{"formula": "Ta", "sg": "Im-3m", "case": "(311) surface, 4.5 Å film", "xc": "DFT-r2SCAN", "work function [eV]": 3.85, "lab value": "Ta (A2, Im-3m): work function 4.1 eV"}
{"formula": "Ni2AuCuSn4", "sg": "P-3m1", "case": "(10-10) surface, 3.5 Å film", "xc": "DFT-HSE06", "work function [eV]": 4.43}